bare Co(0001), ordered monolayer of the phosphonic acid C10H6F17O3P (R-PO(OH)2 → RPO3H* + ½ H2, R = 1H,1H,2H,2H-perfluorodecyl), 2.72 molecules per nm², 1 per cell
functional: rev-vdW-DF2
remark: this kind of calculation missed its lab check
monolayer thickness (top atom of the uncoated surface to top atom of the molecules, excluding H): 13.2 Å